Simulation summary

crystal & symmetry & system & theory & vacuum work function [eV] & experimental value \\
\hline
Co & Fm$\bar{3}$m & (1 1 0) face, film thickness 12.4 Å & GGA-PBE & 4.41 & Co (fcc, Fm-3m): work function 5 eV \\
HfZr$_3$ & P6$_3$/mmc & (0001) face, film thickness 5.1 Å & GGA-PBEsol & 4.18 & - \\